Calculated properties

According to DFT (PBEsol), Zn3Cd3S5Se in P1, No. 1 has an E_form of -0.69 eV per atom.